Computed values

WC (P-6m2), free-standing [10-10] NW (diameter 1.49 nm), wire stoichiometry W42C42, 84 atoms in the 1D unit cell
functional: r2SCAN
remark: magnetic here, unlike the bulk, perhaps spuriously; functionals differ widely on its moments
largest local magnetic moment on any atom: 0.42 μB
minimum local magnetic moment (negative if antiparallel to the largest): -0.25 μB
summed site magnetic moments Σm_i per 84-atom cell: 1.67 μB

AlN (P63mc), brittle cleavage on a (10-10) plane containing an interstitial nickel layer, wurtzite phase, Ni areal density 1.62 nm⁻², i.e. 1 per 4 in-plane primitive cells, no net charge, cleavage between atomic layers separated by 1.79 Å, mixed Al/N termination on each side
functional: r2SCAN
maximum local magnetic moment at large rigid separation: 0.25 μB